Simulation summary

r²SCAN with HSE06 band edges gives F on S's site in HfOS (P213) a transition level above valence band (+1/0) of 3.96 eV and a transition level below conduction band (+1/0) of 0.05 eV.

r2SCAN meta-GGA predicts that Al$_4$Sr (101) (I4/mmm) (Sr-terminated, with Al beneath and, on the other side, Al-terminated, with Al and Al beneath) has a mean surface energy of 0.97 J/m² and a mean tensile surface stress averaged over directions of 0.7 N/m.

r2SCAN meta-GGA predicts that GaCuU (0001) (P6$_3$/mmc) (U-terminated, with CuGa beneath) has a work function of 2.78 eV.

r²SCAN with HSE06 band edges predicts that a native hafnium interstitial in β-hafnium molybdate (C2/c) has an emission width at 300 K (hole capture at charge +3) of 0.51 eV.

r²SCAN with HSE06 band edges predicts that carbon incorporated on the antimony sublattice in half-Heusler PdScSb (F$\bar{4}$3m) (in the growth that favours it most) has a formation energy with Fermi level at valence band top (charge +1) of 5.06 eV, a formation energy with Fermi level at valence band top (charge 0) of 4.42 eV and a formation energy with Fermi level at valence band top (charge -1) of 4.44 eV.

r2SCAN meta-GGA gives SnAl$_4$O$_7$ (100) (Pmn2$_1$) (AlO-terminated, with O beneath, from the bulk band edges) an electron affinity of 2.55 eV.

r2SCAN meta-GGA gives Al$_2$Ge$_2$O$_7$ (110) (C2/c) (terminated by a half layer of Ge$_2$O$_2$, with O beneath) a filled surface states above valence top of 0.13 eV, an empty surface states below conduction bottom of 0.36 eV and a tensile surface stress averaged over directions of 1.5 N/m.

r²SCAN+U gives AgNiC$_2$O$_6$ (22$\bar{1}$) (C2/c) (O-terminated, with O and 2 O beneath) an outer atoms move out from slab middle (O) of -0.19 Å.